Computed values

| compound | case | theory | remark | initial-state O 1s binding-energy shift (relative to its element's mean in the defect-free film) [eV] | initial-state O 1s binding-energy shift (relative to the same atom without the defect) [eV] |
|---|---|---|---|---|---|
| low-density a-InGaZnO₄ (ρ = 5.24 g/cm³) | O atom (bonded to 2 In and 2 Ga; 2.98 Å from the defect) at an O vacancy holding two H (charge 0; as two H on metals; the missing O was bonded to 2 Ga and 1 Zn; nearest metals Ga at 1.9 Å, Zn at 2.1 Å, Ga at 2.2 Å, In at 3.4 Å and Ga at 3.7 Å) | r2SCAN | not checked against measurements; a learned potential made the glass; with the core hole its sign may differ | 0.46 | -0.16 |